Simulation summary

GGA-PBE run on CdBr2, free-standing 2D crystal, +1.5% equibiaxial in-plane strain finished: CBM depth below vacuum = 4.17 eV
PBE+D3(BJ) run on InGaTe2, sheet (remark: doubtful) finished: CBM depth below vacuum = 3.94 eV
GGA-PBE run on Pb2SSe, free-standing 2D crystal (remark: doubtful) finished: CBM depth below vacuum = 2.97 eV
GGA-PBEsol run on InSbSeTe2, free-standing 2D crystal, constrained to the BiSbSeTe2 lattice (remark: doubtful) finished: CBM depth below vacuum = 4.43 eV